DFT results

A Zn atom (bonded to 4 O; 2.67 Å from the defect) at an O vacancy (charge +2; the missing O was bonded to 1 In, 1 Ga and 1 Zn; nearest metals In at 2.5 Å, Zn at 2.7 Å, Ga at 2.8 Å, Zn at 3.0 Å and In at 3.1 Å) in amorphous InGaZnO4 with a low mass density of 5.24 g cm⁻³ was studied in LAK on r²SCAN geometries (remark: such values missed their lab check; a learned potential made the glass), where its quadrupole coupling C_Q of ⁶⁷Zn equals 21.1 MHz.